hydroxylated (0001) slab of wurtzite ZnO (bridging OH: 5.6 nm⁻²), surface Zn atom (bonded to 3 O, and to N of the adsorbate; 1.4 Å below the adsorbate-free surface's top heavy atom; one of 2 alike) beside intact adsorbed N2H4, surface coverage 0.92 nm⁻²
functional: HSE06 ΔSCF on r²SCAN+rVV10 geometries
remark: the slab has an unscreened polarization field; the slab's own field lowers the top's lines by roughly 0.2 eV against the substrate's; its calibration, in a metal, may not carry over; a bond of the surface opens
EB(Zn 2p3/2) (adsorbate-free surface E_vac = 0, calibrated to one experimental line): 1024.52 eV